Computed values

wurtzite GaN in P63mc, interstitial Fe, charge +2, spin 2, about Cs symmetry by r2SCAN on HSE06 geometries => total spin population on the Fe atoms 3.29 electrons, total spin population on the Ga atoms 0.06 electrons, total spin population on the N atoms 0.65 electrons